Computed values

When an H atom (neighbours Zn at 1.66 Å (which has 3 O), Zn at 1.76 Å (4 O); nearest O at 2.66 and 2.73 Å) at an O vacancy holding one H (charge -1; as H on metal; the missing O was bonded to 1 In, 1 Ga and 1 Zn; nearest metals In at 1.7 Å, Ga at 1.8 Å, Zn at 2.1 Å, Zn at 2.8 Å and Ga at 3.1 Å) in amorphous InGaZnO4 (cooled at 3 K/ps) is calculated with HSE06 on r2SCAN geometries (remark: such values missed their lab check, which had only other elements; a learned potential made the glass; metals trap two of the electrons, and in HSE06 such forms are almost never as stable as charge +1), the ²H quadrupolar coupling constant (C_Q) is -0.042 MHz and the η$_Q$ is 0.77. When the gas-phase reaction IrCp(CO)(PF3) → IrCp(CO) + PF3 is calculated with ωB97M-V//PBE0-D3(BJ) (remark: not checked against measurements; a ground state's spin is unsure), the bond dissociation energy at 298 K (as an enthalpy) is 281.2 kJ mol⁻¹, the G(products) − G(reactants) at 298 K and 1 bar is 225 kJ mol⁻¹, the G(products) − G(reactants) at 500 K and 1 bar is 186 kJ mol⁻¹ and the G(products) − G(reactants) at 700 K and 1 bar is 147 kJ mol⁻¹. When SiH4 adsorbed on hydroxylated monoclinic HfO2(-111), with 2.3 terminal OH, 2.3 bridging OH and 2.3 H2O per nm² (coverage 0.76 per nm², intact) is calculated with r2SCAN+rVV10, the shortest bond length between an H atom of the adsorbate and an Hf atom of the surface is 2.42 Å and the largest Δr(Si–H) upon adsorption is 0.017 Å. We ran HSE06-D3//r2SCAN+rVV10 on Ga(NMe2)3 adsorbed on fluorinated bixbyite In2O3(111), with 10.1 F per nm² (coverage 0.56 per nm², intact) (remark: not checked against measurements; the gap nearly closes, so it's sensitive to the cell and method; one of several forms of this termination; counts from the monomer, though the vapour can be largely dimers; a bond of the surface opens) and found that its electronic adsorption energy ΔE$_{ads}$, exothermic negative is -3.43 eV. We ran PBEsol on HSE06 geometries on an Al dopant on a Sn site in rutile tin dioxide [P4$_2$/mnm] (charge 0, spin 1/2, about C2v symmetry, nucleus: Sn with 6 O at 2.06 to 2.09 Å, 4.86 Å from the atom with the most spin, mean of 4 alike) and found that its site spin magnetisation (Voronoi-cell integration) is 0.000 electrons. When the aqueous cleavage of the Al-O bond of Al(OH)2(H2O)-OSi(OH)3 (a cluster model of a silicate of Al) by HF2⁻ with NH4⁺ (3 further explicit waters, etchant at 1 mol/L, its parts already together, a path on which the metal first binds the new group) is calculated with r2SCAN-D4/SMD//B3LYP-D4 (remark: this method missed its lab check; includes the metal's uptake of water; the metal may hold too few waters; forms with a further bridge, which can be much lower, were left out), the ΔG(separated reactants → Int3, 25 °C) with the bond unbroken and a new metal-bound group other than H₂O is -53.9 kJ mol⁻¹ and the ΔG of the product complex vs. separated reactants (25 °C) is -65.0 kJ mol⁻¹. When isomerization of the cyclic adsorbate cyclo[CCCH$_2$CH$_2$CCCH$_2$CH]* to ring-opened CCH$_2$CH$_2$CCCH$_2$CHC* on Ru(0001) is calculated with RPBE//rev-vdW-DF2 (remark: not checked against measurements), the ΔE of reaction with adsorbates at infinite separation is -1.09 eV. When the second transition state in the aqueous cleavage of the In-Sb bond of In(OH)2(H2O)-SbH2 (a cluster model of InSb) by OH⁻ (3 further explicit waters, etchant at 1 mol/L, hydrolysis; at this point: H transfer) is calculated with B3LYP-D4/C-PCM, the In–Sb distance to the leaving group is 4.365 Å and the imaginary frequency magnitude is 1247 1/cm.